| Compound | Case | Theory | Remark | ΔE_ads relative to the clean surface (positive = weaker adsorption) [eV] |
|---|---|---|---|---|
| N2 adsorbed on Mo(110) in the presence of 1.7 preadsorbed ethylbenzene molecules per nm² | 1.75 nm² cell, PhEt: ethylbenzene | optB88-vdW//rev-vdW-DF2 | the same calculation in rev-vdW-DF2 missed its lab check on clean surfaces; the search may have missed a lower arrangement of the layer; the clean surface's cell may differ in width | -0.03 |
| chd adsorbed on Ir(111) precovered with 1.9 (Cp) per nm² | 1.61 nm² cell, chd: 1,3-cyclohexadiene | RPBE//rev-vdW-DF2 | the same calculation in rev-vdW-DF2 missed its lab check on clean surfaces; the layer has a lower arrangement that the search missed; the clean surface's cell may differ in width | 0.60 |
| RhCl(PF3)2 adsorbed on Rh(211) precovered with 7.9 NH per nm² | 1.78 nm² cell | optB88-vdW//rev-vdW-DF2 | the same calculation in rev-vdW-DF2 missed its lab check on clean surfaces; an adsorbed state may be short-lived; it may split as it lands; a bond is so stretched that an adsorbate may be little more than its pieces | 1.56 |
| SiH3Cl adsorbed on Si-terminated TaSi2(10-12) precovered with 6.5 I per nm² | slab cell with a surface area of 1.53 nm² | r2SCAN+rVV10//rev-vdW-DF2 | the same calculation in rev-vdW-DF2 missed its lab check on clean surfaces; the surface itself rearranges; an adsorbed state may be short-lived; it may split as it lands; it binds differently on the clean surface | 0.76 |
| Ni(CO)4/NiAl(110) adsorption system (Al/Ni-terminated, precovered with 22.4 Ni atoms nm⁻²) | slab cell with a surface area of 0.94 nm² | rev-vdW-DF2 | this method missed its lab check on clean surfaces; the surface itself rearranges; an adsorbed state may be short-lived; it may split as it lands | -1.02 |
| SiH(CH3)3 on Ru(0001) + 3.1 Me-amd/nm² precoverage | 1.59 nm² cell, Me-amd: N,N'-dimethylacetamidinate | RPBE//rev-vdW-DF2 | the same calculation in rev-vdW-DF2 missed its lab check on clean surfaces; it may split as it lands; the clean surface's cell may differ in width | -0.11 |
| adsorbed HBr on Al3Sc(111) (mixed Al/Sc termination, Br precoverage 8.6 nm⁻²) | slab cell with a surface area of 1.16 nm² | r2SCAN+rVV10//rev-vdW-DF2 | the same calculation in rev-vdW-DF2 missed its lab check on clean surfaces; an adsorbed state may be short-lived; it binds differently on the clean surface | 0.20 |
| Mo(CO)6 adsorbed on Si-terminated tetragonal MoSi2(112) precovered with 3.6 N(CH3)2 per nm² | slab cell with a surface area of 1.65 nm² | optB88-vdW//rev-vdW-DF2 | the same calculation in rev-vdW-DF2 missed its lab check on clean surfaces; an adsorbed state may be short-lived; it binds differently on the clean surface | 0.04 |